BaSe3S4 [P3] by DFT-PBEsol => heat of formation -0.51 eV per atom
TaNbS [No. 129] by DFT-r2SCAN => heat of formation -0.69 eV per atom
Gd₂O₂(SO₄) [No. 15] by DFT-r2SCAN => heat of formation -2.91 eV per atom
K2Ca(SO4)2 [R-3m] by DFT-r2SCAN => heat of formation -2.20 eV per atom
SnTe [Pnma] by r2SCAN+rVV10 => heat of formation -0.28 eV per atom [expt.: SnTe (cubic, Fm-3m): formation enthalpy -61.1 kJ/mol]
MgTa₂O₆ [No. 136] by DFT-r2SCAN => heat of formation -3.15 eV per atom
La₄AsN₃ [No. 59] by DFT-r2SCAN => heat of formation -1.52 eV per atom
Mg₉ScZr₈N₁₈ [No. 12] by DFT-r2SCAN => heat of formation -1.56 eV per atom